1. AuSbTeSe in R3m: DFT-r2SCAN average DOS within approximately ±0.2 eV of the Fermi level 0.311 states/eV per atom, mean carrier speed at the Fermi energy 8.887 10⁵ m/s